Computed values

Formula	Functional	Field giving 10⁴ impact ionizations per electron per centimeter [MV/cm]
11-micron zincblende SiC film with a doping level of 7 x 10^15 cm^-3	PBE bands corrected to HSE06 with PBE electron-phonon scattering, in an energy-diffusion equation	1.27